crystal; system; theory; remark; net Bader charge of the reacting Ru atom at the TS [e]; net Bader charge of the reacting C atom at the TS [e]; net Bader charge of the reacting H atom at the TS [e]
bare Ru(0001) surface; "reaction Ru(tmm)(CO)3 → C7H5O3Ru* + H* (by C-H scission; Ru(tmm)(CO)3 = tricarbonyl(trimethylenemethane)ruthenium) at a full inhibitor layer of 1,2,4-triazole (bound by triazole → C2H3N3*; 3.8 per nm²), less one molecule per cell,, supercell area of 1.57 nm²"; r2SCAN+rVV10; the inhibitors move aside, over an unknown barrier; 0.14; -0.34; -0.04